Computed values

ScRuZn (space group Cmcm) / r2SCAN / modulus of rigidity: 35 GPa / E-modulus: 96 GPa
tetragonal BaSbCl (space group #129) / r2SCAN / mass density: 5.12 g cm⁻³ / energy relative to competing phases: 11 meV atom⁻¹ / atomization energy per atom: 3.87 eV atom⁻¹ / electronic DOS g(E<sub>F</sub>): 0.10 per eV per atom
rhombohedral PdPbBr<sub>6</sub> (space group #148) / r2SCAN+rVV10 / formation enthalpy: -0.54 eV atom⁻¹
tetragonal Au<sub>2</sub>RbAs<sub>4</sub> (space group #139) / r2SCAN+rVV10 / net magnetization: 0.00 μB per atom
SrBiO2I (space group Cmcm) / r2SCAN+rVV10 / formation enthalpy: -2.06 eV atom⁻¹
monoclinic Cu<sub>2</sub>BH<sub>3</sub>S<sub>4</sub> (space group #8) / HSEsol / volume: 13.5 Å^3/atom
Co2O3 (space group C2/m) / r2SCAN+U+rVV10 / formation enthalpy: -0.92 eV atom⁻¹
hexagonal Al<sub>6</sub>Fe<sub>6</sub>Ti (space group #191) / r2SCAN / volume: 13.5 Å^3/atom
orthorhombic TiCr<sub>3</sub>La<sub>3</sub>BaO<sub>12</sub> (space group #47) / r2SCAN+U / mass density: 6.61 g cm⁻³ / energy relative to competing phases: 26 meV atom⁻¹
orthorhombic VLiSiO<sub>5</sub> (space group #67) / r2SCAN+U / net magnetization: 0.00 μB per atom
orthorhombic Ni<sub>2</sub>Co<sub>5</sub>V (space group #47), double counting: fixed, kelvin: 600 / PBEsol+DMFT at 600 K with a fixed double counting / magnetic-ion contribution to the states at the poorer edge of the DMFT gap (0 if there is no gap or a wide band sets it): 0.0 %
rhombohedral TcLi<sub>2</sub>Br<sub>6</sub> (space group #148) / r2SCAN+rVV10 / maximum local magnetic moment: 2.21 μ_B / saturation magnetisation μ_0M_s: 0.00 T / energy gain of the FM state over the most stable alternative spin configuration: -8 meV per magnetic atom
PI3Cl2 (space group Pmmn) / r2SCAN+D4 / net magnetization: 0.00 μB per atom
rhombohedral CoNiLaBaO<sub>6</sub> (space group #148) / r2SCAN+U / maximum local magnetic moment: 2.36 μ_B / saturation magnetisation μ_0M_s: 0.10 T / energy gain of the FM state over the most stable alternative spin configuration: -4 meV per magnetic atom
orthorhombic Pt<sub>5</sub>Sc<sub>2</sub>ULu<sub>2</sub> (space group #63) / r2SCAN / maximum local magnetic moment: 2.01 μ_B / saturation magnetisation μ_0M_s: 0.00 T / Fermi-level spin polarization magnitude: 0.0 % / energy gain of the FM state over the most stable alternative spin configuration: -6 meV per magnetic atom
Na6Li3As (space group Pmmn) / PBE / formation enthalpy: -0.22 eV atom⁻¹
orthorhombic Cu<sub>4</sub>Tm<sub>3</sub>Ge<sub>4</sub> (space group #71) / PBE (remark: 4f moments left out) / net magnetization: 0.00 μB per atom
C15 Fe<sub>2</sub>Ti / r2SCAN / net magnetization: 1.13 μB per atom
orthorhombic CuYPbS<sub>3</sub> (space group #62) / r2SCAN / mass density: 5.79 g cm⁻³ / energy relative to competing phases: -17 meV atom⁻¹ / atomization energy per atom: 4.59 eV atom⁻¹ [experimental value: CuYPbS3 (orthorhombic): density = 5.818 g/cm³ (calculated from lattice parameters, X-ray diffraction)]
LiV2F6 (space group P42/mnm) / r2SCAN / mass density: 3.69 g cm⁻³ / atomization energy per atom: 5.03 eV atom⁻¹ / electronic DOS g(E<sub>F</sub>): 0.31 per eV per atom
MnAlSb2O6 (space group P1) / r2SCAN+rVV10 / maximum local magnetic moment: 3.22 μ_B / saturation magnetisation μ_0M_s: 0.00 T / energy gain of the FM state over the most stable alternative spin configuration: -15 meV per magnetic atom
CrB-type CaSi (space group Cmcm) / r2SCAN / bulk modulus B<sub>0</sub>: 57 GPa
GdBi (space group Fm-3m) / r2SCAN / mass density: 9.36 g cm⁻³ / energy relative to competing phases: -225 meV atom⁻¹ / atomization energy per atom: 4.24 eV atom⁻¹ / electronic DOS g(E<sub>F</sub>): 0.11 per eV per atom
rhombohedral NbMnBr<sub>6</sub> (space group #148), double counting: following, kelvin: 600 / PBEsol+DMFT at 600 K / proportion of states on the magnetic ions at that gap's poorer edge: 0.0 %
LaLu2Y2S5 (space group I4/mmm) / r2SCAN / modulus of rigidity: 45 GPa
trigonal Cu<sub>2</sub>Li<sub>5</sub>C<sub>12</sub> (space group #164) / PBE / modulus of rigidity: 66 GPa / E-modulus: 162 GPa
cubic TiZrBa<sub>2</sub>O<sub>6</sub> (space group #225) / r2SCANh / formation enthalpy: -3.53 eV atom⁻¹
tetragonal strontium hydride iodide (space group #129) / r2SCAN / formation enthalpy: -1.37 eV atom⁻¹
tetragonal V<sub>2</sub>RbBr<sub>7</sub> (space group #141) / r2SCAN+U+rVV10 / mass density: 4.39 g cm⁻³
Cs3Au3Sb2 (space group Cmcm) / HSE06 / computed E<sub>g</sub>^dir: 1.72 eV
rocksalt neodymium monotelluride / r2SCAN / formation enthalpy: -1.68 eV atom⁻¹ [experimental value: formation enthalpy = -72 kcal/mol (298 K)]
monoclinic Bi<sub>2</sub>Pb<sub>2</sub>O<sub>4</sub>Te (space group #12) / r2SCAN+rVV10 / mass density: 9.20 g cm⁻³ / energy relative to competing phases: 33 meV atom⁻¹ / atomization energy per atom: 3.91 eV atom⁻¹